Calculated properties

## tetragonal Y<sub>3</sub>PdAg<sub>2</sub> (P4/mmm)
LDA results
density of states within about 0.4 eV of the Fermi level: 0.789 states/eV per atom

## orthorhombic Ti<sub>3</sub>Hf<sub>2</sub>C<sub>2</sub>N<sub>3</sub> (Imm2), neutral hafnium on the titanium site (Hf<sub>Ti</sub>) (site 1 of 3), 50-atom cell
rev-vdW-DF2 results
density of states within about 0.4 eV of the Fermi level: 0.337 states/eV per atom

## orthorhombic DyTi<sub>2</sub>InGa<sub>3</sub> (Fmm2)
GGA-PBEsol results
density of states within about 0.4 eV of the Fermi level: 1.468 states/eV per atom
spin polarisation near the Fermi level: -42.51 %
largest spin moment on one atom: 4.713 μB
energy of mixing from DyTi2Ga4 and DyTi2In4 in the I4/mmm structure: 23.41 meV/atom

## NbV2 (Fd-3m)
vdW-DF-cx results
remark: doubtful: the average over energy may be far from the value at the Fermi level itself, and can even change the other way
density of states within about 0.4 eV of the Fermi level: 1.314 states/eV per atom

## Fe5Co7 (P3m1), Ir substituting for Co (site 7 of 7), 14.3% Ir
TASK results
density of states within about 0.4 eV of the Fermi level: 0.988 states/eV per atom
spin polarisation near the Fermi level: -65.10 %

## rhombohedral TiNbC (R3m)
r2SCAN+SOC results
density of states within about 0.4 eV of the Fermi level: 0.668 states/eV per atom

## hexagonal Ti<sub>2</sub>GeN (P6<sub>3</sub>/mmc), bismuth-on-titanium substitution (Bi<sub>Ti</sub>), 25% Bi
HSE results
density of states within about 0.4 eV of the Fermi level: 0.368 states/eV per atom

## Y3Mn2Ge7 (Cmmm)
r²SCAN results
density of states within about 0.4 eV of the Fermi level: 0.535 states/eV per atom

## monoclinic Pt<sub>5</sub>Ag<sub>6</sub> (Cm), palladium-on-platinum substitution (Pd<sub>Pt</sub>) (next to 8 Ag and 4 Pt), 1 in 15
GGA-PBEsol results
density of states within about 0.4 eV of the Fermi level: 0.553 states/eV per atom

## cubic WMo<sub>2</sub>Al (Fm-3m)
WC results
density of states within about 0.4 eV of the Fermi level: 0.855 states/eV per atom

## cubic YW<sub>4</sub>Cu<sub>3</sub>O<sub>12</sub> (Im-3)
HSE03 results
density of states within about 0.4 eV of the Fermi level: 0.357 states/eV per atom

## tetragonal BaRhAl<sub>6</sub> (P4/mmm)
HSE12s+SOC results
density of states within about 0.4 eV of the Fermi level: 0.317 states/eV per atom

## tetragonal AgCuSb (P4/nmm)
r²SCAN results
density of states within about 0.4 eV of the Fermi level: 0.302 states/eV per atom

## cubic Fe<sub>7</sub>Rh (Im-3m)
r²SCAN results
density of states within about 0.4 eV of the Fermi level: 0.648 states/eV per atom
spin polarisation near the Fermi level: -58.28 %
largest spin moment on one atom: 2.943 μB

## LaAgIn5 (P4/mmm), Sr substituting for La, 1 in 4
PBEsol+D3(BJ) results
density of states within about 0.4 eV of the Fermi level: 0.475 states/eV per atom

## rhombohedral Sc<sub>6</sub>NbO<sub>12</sub> (R-3)
rev-vdW-DF2 results
density of states within about 0.4 eV of the Fermi level: 0.600 states/eV per atom

## Hf4TaSSe9 (P1), neutral Se vacancy (site 5 of 9), 30-atom cell
HISS results
density of states within about 0.4 eV of the Fermi level: 0.083 states/eV per atom

## orthorhombic TiIrSi (Pnma), neutral vacant silicon site (Va<sub>Si</sub>), 24-atom cell
mBEEF results
remark: doubtful: the average over energy may be far from the value at the Fermi level itself, and can even change the other way
density of states within about 0.4 eV of the Fermi level: 0.574 states/eV per atom

## orthorhombic Sc<sub>5</sub>PS<sub>4</sub> (Immm), neutral vacant scandium site (Va<sub>Sc</sub>) (site 3 of 3), 30-atom cell
r²SCAN results
density of states within about 0.4 eV of the Fermi level: 0.419 states/eV per atom

## Ti6VMoC4 (R3m), neutral C vacancy (next to 6 Ti), 24-atom cell
HSE results
density of states within about 0.4 eV of the Fermi level: 0.595 states/eV per atom

## trigonal TaNbW<sub>2</sub>S<sub>8</sub> (P3m1), neutral vacant tungsten site (Va<sub>W</sub>) (site 1 of 2), 36-atom cell
r²SCAN results
density of states within about 0.4 eV of the Fermi level: 0.380 states/eV per atom

## orthorhombic TaSi (Pnma)
HSE results
density of states within about 0.4 eV of the Fermi level: 0.399 states/eV per atom

## triclinic Hf<sub>2</sub>TiMo<sub>3</sub>N<sub>6</sub> (P1), neutral vacant hafnium site (Va<sub>Hf</sub>) (site 1 of 2), 36-atom cell
GGA-PBEsol results
density of states within about 0.4 eV of the Fermi level: 0.331 states/eV per atom

## tetragonal MnPtNi<sub>2</sub> (I-4m2), chromium-on-manganese substitution (Cr<sub>Mn</sub>), 1 in 8
GGA-PBEsol results
remark: doubtful
density of states within about 0.4 eV of the Fermi level: 1.227 states/eV per atom
spin polarisation near the Fermi level: -7.05 %
net spin moment of the cell: 4.226 μB
largest spin moment on one atom: 3.107 μB

## Ba2Pd6AlB (C2/m), neutral H interstitial, 30-atom cell
HSEsol results
density of states within about 0.4 eV of the Fermi level: 0.301 states/eV per atom

## cubic Ti<sub>4</sub>P<sub>3</sub> (I-43d)
vdW-DF-C09 results
density of states within about 0.4 eV of the Fermi level: 0.700 states/eV per atom

## rhombohedral Rh<sub>3</sub>Te<sub>8</sub> (R-3), phosphorus-on-tellurium substitution (P<sub>Te</sub>) (4-fold site), 1 in 24
GGA-PBEsol results
density of states within about 0.4 eV of the Fermi level: 0.313 states/eV per atom

## rhombohedral RuPtAl<sub>4</sub> (R-3m), mercury-on-aluminum substitution (Hg<sub>Al</sub>) (4-fold site), 1 in 16
GGA-PBEsol results
density of states within about 0.4 eV of the Fermi level: 0.420 states/eV per atom

## tetragonal Ti<sub>2</sub>Pd<sub>2</sub>Au<sub>2</sub>InAl (P-4m2)
r2SCAN+SOC results
density of states within about 0.4 eV of the Fermi level: 0.547 states/eV per atom

## tetragonal VGe<sub>2</sub> (I4/mmm), neutral vacant vanadium site (Va<sub>V</sub>), 27-atom cell
r2SCAN+D3(BJ) results
density of states within about 0.4 eV of the Fermi level: 0.572 states/eV per atom

## tetragonal BaSrGa<sub>2</sub>Al<sub>2</sub> (P4mm)
r²SCAN results
density of states within about 0.4 eV of the Fermi level: 0.269 states/eV per atom

## tetragonal Fe<sub>5</sub>CoSi<sub>2</sub> (P-4m2)
r2SCAN+rVV10 results
density of states within about 0.4 eV of the Fermi level: 0.593 states/eV per atom
spin polarisation near the Fermi level: -28.34 %
largest spin moment on one atom: 2.742 μB